{"formula": "α-cristobalite SiO2(101) surface with 4.9 single silanols/nm²", "case": "etch step (*O)SiF2(CH3) + HCl(g) → *OH + SiClF2(CH3)(g) (HCl breaking the last Si-O back bond), 1.63 nm² cell", "xc": "transition-state theory on r²SCAN+rVV10", "remark": "this method missed its lab check on barriers", "log10 of the rate of crossing the barrier in s⁻¹ (from the gas at 1 Torr, per free site, 25 °C)": -14.5, "log10 of the rate of crossing the barrier in s⁻¹ (from the gas at 1 Torr, per free site, 250 °C)": -7.5, "log10 of the rate of crossing the barrier in s⁻¹ (from the gas at 1 Torr, per free site, 600 °C)": -3.7, "log10 of the rate constant of crossing the barrier in s⁻¹ (from the adsorbed state, 25 °C)": -9.9, "log10 of the rate constant of crossing the barrier in s⁻¹ (from the adsorbed state, 250 °C)": -0.7, "log10 of the rate constant of crossing the barrier in s⁻¹ (from the adsorbed state, 600 °C)": 4.2}
{"formula": "diamond(100)-(2×1):F, one F on each dimer atom", "case": "etch step (*C)2(*CF)CF + F(g) → (*C)2CF2 + *CF• (F• breaking the C-C dimer bond), 1.01 nm² cell", "xc": "transition-state theory on HSE06-D3(BJ)//r²SCAN+rVV10 with a CCSD(T) cluster correction", "remark": "this method missed its lab check on barriers; semilocal DFT tends to lower or remove radicals' barriers", "log10 of the rate of crossing the barrier in s⁻¹ (from the gas at 1 Torr, per free site, 25 °C)": -48.6, "log10 of the rate of crossing the barrier in s⁻¹ (from the gas at 1 Torr, per free site, 250 °C)": -26.1, "log10 of the rate of crossing the barrier in s⁻¹ (from the gas at 1 Torr, per free site, 600 °C)": -14.2}